Computed values

Q: What does r2SCAN meta-GGA give for a (102) slab of Fe<sub>2</sub>MnSi in P4<sub>2</sub>/mmc, no. 131?
A: The surface energy per unit area is 1.70 J/m².